DFT results

Within PBE, GaAl6As6Sb (R3m) is found to have a ΔH_f of -0.41 eV/atom.